Simulation summary

According to r2SCAN, Co2Zn2CdSn (space group Amm2, #38) (using the Co2Zn2SnGe cell parameters) has a N(E) within ~0.2 eV of EF of 0.467 states/eV per atom.